Calculated properties

| formula | space group | method | volume [Å³ per atom] |
|---|---|---|---|
| Ni(BF4)F2 | R-3m | r2SCAN+U | 10 |